At the r2SCAN level, MoHfN [P4/nmm] shows a shear modulus of 157 GPa and a Young's modulus of 395 GPa.